Fe5Co in P-3m1, Cu substituting for Fe (site 3 of 3), under -0.8% of biaxial strain in the (0001) plane ({111} on the underlying cubic axes), 20% Cu | DFT (PBEsol) | N(E) within ~0.4 eV of EF: 1.231 states/eV per atom | spin polarization ratio near the Fermi energy: -9.94 % | net spin magnetic moment per cell: 10.27 μB | maximum site-projected spin moment: 2.225 μB
CsAgF3 perovskite in I4/mcm | DFT (PBE) | N(E) within ~0.4 eV of EF: 0.253 states/eV per atom
Pt2SSe2Te in Pm, As-for-Te substitution, doped with 25% arsenic | PBE+D3(BJ) | N(E) within ~0.4 eV of EF: 0.265 states/eV per atom
WC-type TaC in P-6m2 | DFT (r2SCAN) | N(E) within ~0.4 eV of EF: 0.718 states/eV per atom
WMoN2 in P6_3/mmc, neutral vacancy on the W sublattice, 32 atoms per supercell | DFT (PBE) | N(E) within ~0.4 eV of EF: 0.356 states/eV per atom
PtNi2 in P-3m1, Ag-for-Ni substitution, -3% biaxial strain in the (0001) plane (cubic {111}), 25% Ag substitution | DFT (PBE) | N(E) within ~0.4 eV of EF: 1.174 states/eV per atom | spin polarization ratio near the Fermi energy: -56.39 % | net spin magnetic moment per cell: 2.305 μB | maximum site-projected spin moment: 0.784 μB
hexagonal titanium diboride, neutral vacancy on the Ti sublattice, 24 atoms per supercell | MS2 | N(E) within ~0.4 eV of EF: 0.183 states/eV per atom
PtNiSi2 in Pmc2_1, Pd-for-Ni substitution, 1 out of 8 | AM05 | N(E) within ~0.4 eV of EF: 0.270 states/eV per atom
Hf2TiSe6 in P-3m1, vanadium-for-Ti substitution, 1 out of 4 | PBE+D3(BJ) | N(E) within ~0.4 eV of EF: 0.255 states/eV per atom | spin polarization ratio near the Fermi energy: 32.89 %
B2 iron rhodium in Pm-3m | DFT (PBEsol) | N(E) within ~0.4 eV of EF: 1.038 states/eV per atom | spin polarization ratio near the Fermi energy: -52.24 % | maximum site-projected spin moment: 3.122 μB | Drude plasma energy ħω_p averaged over directions: 5.919 eV | orientation-averaged ρλ product: 7.417 10⁻¹⁶ Ω m² [experiment: ordered moment 3.17 μB (CsCl type, for Fe, ferromagnetic state above 320 K, near-equiatomic)]
TaNb5N6 in P-6m2, Ti-for-Nb substitution (site 2 of 3), doped with 6.67% titanium | optB88-vdW | N(E) within ~0.4 eV of EF: 0.220 states/eV per atom
C49 HfSi2 in Cmcm, neutral Si vacancy (next to 6 Hf and 2 Si), 30-atom cell | optB86b-vdW | N(E) within ~0.4 eV of EF: 0.241 states/eV per atom